hydroxylated α-quartz SiO2(0001) with 9.7 geminal Si–OH per nm², band of the bend of OH bonded to Si (mixed with the symmetric Si-O stretch of OH bonded to Si; the lower in wavenumber of 2 such; one mode per cell) at the reacting site after the step O-H* + HfCl4 → O-HfCl3* + HCl, 1.4 nm² cell; rev-vdW-DF2 (remark: such values missed their lab check in r2SCAN+rVV10; the product may have lower forms; less sure, as it couples to atoms that were held); harmonic vibrational wavenumber ν̃ 836 1/cm